Task: estimate the DD-r²SCAN + one-dimensional multiphonon theory with HSE06 coupling result for the W_Hf-Hᵢ associate in HfZrO₄ (HZO) (Pc) (total magnetic moment 2 μB for q = +1 and 1 μB for q = 0, metastable configuration at q = +1) (remark: a lower electronic state was found; one vibration describes it poorly; the host also self-traps holes; such values missed their lab check badly, and real capture can be far faster).
Answer: direct multiphonon capture cross-section at 300 K (hole capture at charge 0) 7e-18 cm²

Q: What does RPBE ΔSCF on r²SCAN+rVV10 geometries give for a surface Ru atom (bonded to 9 Ru, and to Cl of the adsorbate; level with the adsorbate-free surface's top heavy atom; one of 2 alike) beside intact adsorbed PCl3 on uncovered (0001) face of ruthenium (surface coverage 0.99 nm⁻²) (remark: its lab check passed, but had no case like this; at best metastable, as a reacted form is lower)?
A: The core-level Ru 3d5/2 binding energy (from the Fermi level, calibrated to one measured line) is 279.75 eV and the core-level Ru 3d5/2 binding-energy shift (relative to the substrate's own line) is -0.25 eV.